| Crystal | Case | Method | Sodium binding energy (weakest-bound atom) [eV] | Extraction voltage of the most weakly bound Na atom [V] | Effective volume of the most weakly bound Na atom [Å³] | ΔM_tot of the cell on removal of one Na atom [μ_B] | V_onset for Na extraction [V] |
|---|---|---|---|---|---|---|---|
| P-phase NaNbO3 | element: Na | r2SCAN | 4.87 | 4.87 | -0.5 | 1 | 4.87 |